Simulation summary

Formula	Case	Functional	Remark	Segregation energy from a substitutional site in bulk Ru (negative if bound) (most stable site) [eV]
zirconium impurity at the (11-21)[1-100] symmetric tilt boundary in hexagonal close-packed ruthenium	one segregated atom for every 0.84 nm² of boundary	RPBE	the same calculation in r2SCAN missed its lab check	-0.50
Ge at the Ru(0001)/TiN(111) coincidence interface with N-terminated TiN	Γ = 1/1.01 atoms/nm², 16:13 interface supercell, twisted by 13.9°, TiN lattice strained 0.3% and 0.3%	PBEsol	not checked against measurements; an idealized interface, with no sites tried inside the TiN	-0.35